| Compound | System | Theory | Remark | Result |
|---|---|---|---|---|
| N(CH3)2 adsorbed on Si-terminated Mo3Si(110) precovered with 14.8 N per nm² | 1.35 nm² cell | rev-vdW-DF2 | the surface itself rearranges; the layer rearranges into a lower form than its reference; the layer has a lower arrangement that the search missed; may include a further rebuilding of the surface | net adsorbate charge (Bader partitioning of the electron density) -0.72 e; maximum harmonic vibrational wavenumber of the adsorbate 3015 1/cm |
| CH2/CH3-covered tetragonal WSi2(112) (Si-terminated, 4.8 CH3/nm²) | simulation cell of 1.24 nm² in the surface plane | rev-vdW-DF2 | - | net adsorbate charge (Bader partitioning of the electron density) -1.41 e; adsorption-induced work function change -0.12 eV; maximum harmonic vibrational wavenumber of the adsorbate 2933 1/cm |
| N2 on the bare aluminum (111) surface | molecularly adsorbed at 0.91 per nm² | r2SCAN+rVV10 | some Bader basins are ill defined | Bader net charge on the adsorbed molecule or its fragments -0.02 e |
| Al(CH3)2 adsorbed on Al/Sc-terminated Al3Sc(111) precovered with 8.6 Br per nm² | 1.16 nm² cell | rev-vdW-DF2 | the layer rearranges into a higher form than its reference, and a lower one may exist; an adsorbed state may be short-lived | net adsorbate charge (Bader partitioning of the electron density) 0.81 e; adsorption-induced work function change 0.01 eV; maximum harmonic vibrational wavenumber of the adsorbate 3010 1/cm |
| Ir(acac)3 adsorbed on Al-precovered Ir(111) (11.2 Al/nm²) | 1.61 nm² cell, acac: acetylacetonate | rev-vdW-DF2 | the surface itself rearranges; the layer rearranges into a higher form than its reference, and a lower one may exist; the search may have missed a lower arrangement of the layer | net adsorbate charge (Bader partitioning of the electron density) -4.71 e; adsorption-induced work function change -1.04 eV |
| surface-bound CH2CHNCH on aluminum-terminated NiAl(100) | - | rev-vdW-DF2 | - | net adsorbate charge (Bader partitioning of the electron density) -2.17 e; work-function difference between the surface with and without the adsorbate, one adsorbate per 1.0 nm² -0.21 eV; maximum harmonic vibrational wavenumber of the adsorbate 3120 1/cm |
| α-cristobalite SiO2(101) with 4.9 F per nm² and adsorbed TaCl5 | molecularly adsorbed at 0.61 per nm² | r2SCAN+rVV10 | - | Bader net charge on the adsorbed molecule or its fragments 0.03 e; adsorbate-induced shift of the vacuum level -0.03 eV |
| CO adsorbed on Mo(110) already carrying 6.2 I adatoms per square nanometre | simulation cell of 1.12 nm² in the surface plane | rev-vdW-DF2 | - | net adsorbate charge (Bader partitioning of the electron density) -0.56 e; adsorption-induced work function change 0.14 eV; maximum harmonic vibrational wavenumber of the adsorbate 1813 1/cm |
| adsorbed MoBr2 on the Mo–Si-terminated t-MoSi2(110) surface (t = tetragonal) | - | rev-vdW-DF2 | - | net adsorbate charge (Bader partitioning of the electron density) -0.64 e; work-function difference between the surface with and without the adsorbate, one adsorbate per 1.25 nm² 0.18 eV; maximum harmonic vibrational wavenumber of the adsorbate 258 1/cm |
| CH3CH(CH3)OH adsorbed on Ru(0001) precovered with 2.9 PF3 per nm² | 1.02 nm² cell | rev-vdW-DF2 | - | net adsorbate charge (Bader partitioning of the electron density) 0.09 e; adsorption-induced work function change -0.74 eV; maximum harmonic vibrational wavenumber of the adsorbate 3534 1/cm |
| SiCl4 on Si-terminated CoSi2(111) with 1.3 iPr-amd nm⁻² preadsorbed | 1.49 nm² cell, iPr-amd: N,N'-diisopropylacetamidinate | rev-vdW-DF2 | - | net adsorbate charge (Bader partitioning of the electron density) -0.03 e; adsorption-induced work function change 0.14 eV; maximum harmonic vibrational wavenumber of the adsorbate 587 1/cm |
| RuO4 adsorbed on hydroxylated monoclinic HfO2(001) with 7.6 × 10¹⁴ bridging OH per cm² | molecularly adsorbed at 0.95 per nm² | r2SCAN+rVV10 | - | Bader net charge on the adsorbed molecule or its fragments -0.09 e; adsorbate-induced shift of the vacuum level -0.07 eV |
| Ru(chd)(CO)3 adsorbed on Al-terminated RuAl(100) precovered with 1.2 chd per nm² | 1.61 nm² cell, chd: 1,3-cyclohexadiene | rev-vdW-DF2 | - | net adsorbate charge (Bader partitioning of the electron density) -1.79 e; adsorption-induced work function change 0.11 eV; maximum harmonic vibrational wavenumber of the adsorbate 3094 1/cm |
| SiH3(NiPr2) on hydroxylated wurtzite ZnO(0001) (5.6 bridging OH/nm²) | molecularly adsorbed at 0.92 per nm² | r2SCAN+rVV10 | the slab has an unscreened polarization field; at best metastable, as a reacted form is lower in r2SCAN+rVV10; a bond of the surface opens | Bader net charge on the adsorbed molecule or its fragments 0.26 e; adsorbate-induced shift of the vacuum level 1.03 eV |
| atomic O adsorbed on Al/Cu-terminated η2-CuAl(001) (axes b < c < a) | - | rev-vdW-DF2 | - | net adsorbate charge (Bader partitioning of the electron density) -1.62 e; work-function difference between the surface with and without the adsorbate, one adsorbate per 1.23 nm² 0.29 eV; maximum harmonic vibrational wavenumber of the adsorbate 589 1/cm |
| Al(N(CH3)2)3 adsorbed on Al-terminated θ-CuAl2(001) precovered with 3.3 (Cp) per nm² | simulation cell of 1.83 nm² in the surface plane | rev-vdW-DF2 | - | net adsorbate charge (Bader partitioning of the electron density) 0.05 e; adsorption-induced work function change 0.18 eV; maximum harmonic vibrational wavenumber of the adsorbate 3006 1/cm |
| SiH(NMe2)3 adsorbed on W(110), with half a layer of O in threefold hollows (2×1) | molecularly adsorbed at 0.88 per nm² | r2SCAN+rVV10 | at best metastable, as a reacted form is lower in r2SCAN+rVV10 | Bader net charge on the adsorbed molecule or its fragments 0.34 e; work function change upon adsorption -1.27 eV |
| CH3 adsorbed on the Si-terminated NbSi2(10-12) surface precovered with 13.7 Si atoms/nm² | simulation cell of 1.53 nm² in the surface plane | rev-vdW-DF2 | the surface itself rearranges; the layer rearranges into a higher form than its reference, and a lower one may exist; the layer has a lower arrangement that the search missed | net adsorbate charge (Bader partitioning of the electron density) -0.63 e; adsorption-induced work function change -0.13 eV; maximum harmonic vibrational wavenumber of the adsorbate 3019 1/cm |
| cyclo[CCHCHCHCH] adsorbed on Si-terminated MnP-type RhSi(011) (axes b < a < c) precovered with 15.2 Si per nm² | simulation cell of 1.58 nm² in the surface plane | rev-vdW-DF2 | - | net adsorbate charge (Bader partitioning of the electron density) -1.27 e; adsorption-induced work function change -0.19 eV; maximum harmonic vibrational wavenumber of the adsorbate 3133 1/cm |
| SF6/Si0.5Ge0.5(100) adsorption system, clean p(2×2) substrate with buckled dimers | molecularly adsorbed at 0.82 per nm² | r2SCAN+rVV10 | one random arrangement of the alloy; at best metastable, as a reacted form is lower in r2SCAN+rVV10 | Bader net charge on the adsorbed molecule or its fragments -0.05 e; adsorbate-induced shift of the vacuum level -0.11 eV |
| N(CH3)2 adsorbed on Ni/Si-terminated NiSi(010) (axes b < a < c) | - | rev-vdW-DF2 | - | net adsorbate charge (Bader partitioning of the electron density) -0.74 e; work-function difference between the surface with and without the adsorbate, one adsorbate per 1.16 nm² -0.76 eV; maximum harmonic vibrational wavenumber of the adsorbate 3000 1/cm |
| Ni(CH3C(O)CHC(CH2)O)(acac) adsorbed on Al-terminated Ni2Al3(10-11) | acac: acetylacetonate | rev-vdW-DF2 | - | net adsorbate charge (Bader partitioning of the electron density) -5.10 e; work-function difference between the surface with and without the adsorbate, one adsorbate per 1.93 nm² -0.44 eV; maximum harmonic vibrational wavenumber of the adsorbate 3099 1/cm |
| H2/Al3Ti(110) (Al termination, CH3 precoverage 8.6 nm⁻²) | simulation cell of 1.4 nm² in the surface plane | rev-vdW-DF2 | the layer has a lower arrangement that the search missed; the layer is metastable | net adsorbate charge (Bader partitioning of the electron density) 0.00 e; adsorption-induced work function change -0.01 eV; maximum harmonic vibrational wavenumber of the adsorbate 4281 1/cm |
| TaF/TaSi2(10-12) (Si termination, SiCl precoverage 2.6 nm⁻²) | simulation cell of 1.53 nm² in the surface plane | rev-vdW-DF2 | - | net adsorbate charge (Bader partitioning of the electron density) 0.66 e; adsorption-induced work function change 0.18 eV; maximum harmonic vibrational wavenumber of the adsorbate 632 1/cm |
| cyclo-CH2CH2CHCHCH adsorbed on Rh(100) | - | rev-vdW-DF2 | - | net adsorbate charge (Bader partitioning of the electron density) -0.04 e; work-function difference between the surface with and without the adsorbate, one adsorbate per 1.16 nm² -0.86 eV; maximum harmonic vibrational wavenumber of the adsorbate 3061 1/cm |
| Si3H8 on PF3-precovered (2.9 nm⁻²) Ni-terminated δ-Ni2Si(100), b<a<c | simulation cell of 1.05 nm² in the surface plane | rev-vdW-DF2 | the layer rearranges into a higher form than its reference, and a lower one may exist; an adsorbate has partly split; it may split as it lands | net adsorbate charge (Bader partitioning of the electron density) 0.31 e; adsorption-induced work function change -0.15 eV; maximum harmonic vibrational wavenumber of the adsorbate 2145 1/cm |
| NH2 on β-Si3N4(0001) with 6.0 Si-H and 6.0 NH per nm² | molecularly adsorbed at 0.67 per nm² | r2SCAN+rVV10 | at best metastable, as a reacted form is lower in r2SCAN+rVV10 | Bader net charge on the adsorbed molecule or its fragments -0.01 e; adsorbate-induced shift of the vacuum level -0.32 eV; absolute Hirshfeld spin moment of the adsorbate 0.94 Bohr magnetons |
| acetic acid adsorbed on hydroxylated α-Al2O3(0001), with 5.1 terminal OH and 5.1 bridging OH per nm² | molecularly adsorbed at 0.73 per nm² | r2SCAN+rVV10 | a bond of the surface opens | Bader net charge on the adsorbed molecule or its fragments -0.05 e; adsorbate-induced shift of the vacuum level -0.92 eV |
| Hf(NEtMe)4 adsorbed on fluorinated β-Ga2O3(010), with 2.9 terminal F and 8.7 bridging F per nm² | molecularly adsorbed at 0.49 per nm² | r2SCAN+rVV10 | the surface is metastable, as it has a lower form; a bond of the surface opens | Bader net charge on the adsorbed molecule or its fragments 0.58 e; adsorbate-induced shift of the vacuum level -1.24 eV |
| SiH2CH3/NiSi2(111) (Si termination, CH3 precoverage 5.2 nm⁻²) | simulation cell of 1.15 nm² in the surface plane | rev-vdW-DF2 | - | net adsorbate charge (Bader partitioning of the electron density) 0.06 e; adsorption-induced work function change -0.08 eV; maximum harmonic vibrational wavenumber of the adsorbate 3017 1/cm |
| Al(CH3)3/Al-terminated Al3Ta(110) with an Cl precoverage of 8.6 nm⁻² | simulation cell of 1.4 nm² in the surface plane | rev-vdW-DF2 | the surface itself rearranges; the layer rearranges into a lower form than its reference; the layer has a lower arrangement that the search missed; may include a further rebuilding of the surface | net adsorbate charge (Bader partitioning of the electron density) 0.01 e; adsorption-induced work function change 0.30 eV; maximum harmonic vibrational wavenumber of the adsorbate 3005 1/cm |
| SiH2Cl2 adsorbed on bare Nb(110) | coverage 0.81 per nm², intact | r2SCAN+rVV10 | at best metastable, as a reacted form is lower in r2SCAN+rVV10 | Bader net charge on the adsorbed molecule or its fragments -1.24 e; work function change upon adsorption -0.02 eV |